Computed values

InSbTe<sub>4</sub> [No. 12]; HSE06+D3; E<sub>f</sub> -0.13 eV atom⁻¹
AgZnInSe3 [Cm]; HSE; magnetic moment 0.00 μB per atom
CuMg2AlSe4 [Pmn21], (110) surface; r²SCAN; specific surface energy 0.39 J/m2
Ca2FeMoO6 [P21/c]; Boltzmann equation in r²SCAN (remark: without scattering by electrons or spins); max-to-min anisotropy ratio of the phonon thermal conductivity at 300 K from r²SCAN BTE calculations 1.21; minimum over directions of the lattice thermal conductivity κ<sub>l</sub> at 300 K from r2SCAN Boltzmann transport 4.51 W/(m K); directionally averaged lattice contribution to the thermal conductivity at 300 K (DFT, r2SCAN) 4.92 W/(m K)